Calculated properties

1. Pb2InNbO6 (Amm2): GGA-PBEsol length of lattice vector a 8.089 Å, b-axis length 5.899 Å, c-axis lattice parameter 6.005 Å, density 8.324 g/cm³, average distance from each atom to its closest neighbor 2.034 Å